DFT results

r2SCAN ΔSCF on r2SCAN+rVV10 geometries run on clean Cu(111) surface, surface Cu atom (bonded to 9 Cu, and to Si of the adsorbate; level with the adsorbate-free surface's top heavy atom; Cu-Cu 2.50 to 2.59 Å, Cu-adsorbate Si 2.76 Å) beside reacted SiH3Cl (split into ClH2Si (on Cu) and H (on Cu)), θ = 1.14 nm⁻² (remark: its lab check passed, but had no case like this; other products may be lower) finished: BE(Cu 2p3/2) relative to the Fermi edge with single-line experimental calibration = 932.62 eV, copper 2p3/2 core-electron binding energy shift (ΔCEBE) from the same level in the substrate = -0.19 eV, initial-state contribution to the Cu 2p3/2 core-level shift relative to the substrate peak = -0.33 eV, ΔBE_final(Cu 2p3/2) vs. substrate peak = 0.14 eV